{"formula": "Hf2PtNiGe2", "sg": "R3m", "case": "(11-20) surface, 4.2 Å film", "xc": "PBE", "ionization energy [eV]": 4.05}